crystal	symmetry	system	functional	remark	result
hydroxylated (-111) surface of monoclinic ZrO2 with 4.5 bridging OH groups per nm²	-	C atom (bonded to 3 H and C; C-C 1.52 Å) of intact adsorbed GaEt3, coverage 0.75 × 10¹⁴ cm⁻²	HSE06 ΔSCF on r2SCAN+rVV10 geometries	not checked against measurements; a bond of the surface opens	C 1s BE shift from TEGa vapor (reference atom: C bonded to 3 H and C) -0.94 eV
Si vacancy with added 4 H near the interface of pseudomorphic Si0.5Ge0.5 on Si(001)	-	Si side of interface 1, d = 3.4 Å	DFT-r2SCAN	one site in one model; shallow levels aren't counted	q (E_VBM ≤ EF ≤ E_CBM, Si0.5Ge0.5) 0.00 e
(111) surface of iridium with 25% of its fcc hollows occupied by oxygen in a 2×2 superstructure	-	surface Ir atom (bonded to 9 Ir, and to F of the adsorbate; 1.3 Å below the adsorbate-free surface's top heavy atom) beside intact adsorbed SiMe3F, coverage 0.98 × 10¹⁴ cm⁻²	r2SCAN on r2SCAN+rVV10 geometries	-	Bader effective charge of iridium in the ground state 0.09 e; final-state Bader charge of Ir, including the core-hole charge -0.07 e
short-circuited metal-insulator-metal stack (metal: Cr(111), insulator: wurtzite AlN(0001))	-	single-domain slab with 8 cation planes, bcc chromium strained to fit it, atomically abrupt interfaces	r2SCAN+rVV10	not checked against measurements; an electrode reconstructed	ratio of the out-of-plane polarization in the middle of the film to that of the bulk 101 %
reaction Mo(PhEt)2* → Mo(PhEt)* + PhEt* on Mo(110) precovered with 4.6 O per nm²	-	1.75 nm² cell, PhEt: ethylbenzene	r2SCAN+rVV10//rev-vdW-DF2	the same calculation in rev-vdW-DF2 missed its lab check on clean surfaces' barriers; the path may rise further; only an estimate, as no saddle converged	reaction barrier measured from the adsorbed reactant 0.88 eV
ZrSiO4	I41/amd	P on Si's site, charge -1, Cs symmetry	PBEsol at r2SCAN's lattice	-	mean separation of the defect's phosphorus atom from 3 neighbouring oxygen atoms 1.592 Å
amorphous In-Ga-Zn oxide (In:Ga:Zn = 1:4:1)	-	Ga atom (bonded to 5 O; 2.45 Å from the defect) at an O vacancy holding two H (charge +2; as one H on metal and a hydroxyl; the missing O was bonded to 1 In, 1 Ga and 2 Zn; nearest metals Zn at 1.9 Å, Zn at 2.0 Å, Ga at 2.2 Å, In at 2.4 Å and Ga at 3.5 Å)	LAK on r2SCAN geometries	such values missed their lab check; a learned potential made the glass; the structure isn't a minimum in HSE06	⁷¹Ga quadrupole coupling C_Q (eQV_zz/h) 19.9 MHz
the first intermediate in the aqueous cleavage of the Si-Si bond of SiH3-SiH3 (a cluster model of silicon) by HF2⁻	-	2 further explicit waters, etchant at 1 mol/L, associative path; at this point: adduct	B3LYP-D4/C-PCM	-	silicon–silicon separation along the bond to the leaving group 2.347 Å; Si–F bond distance (new bond) 1.975 Å; angle between the newly formed bond and the leaving-group bond 89 °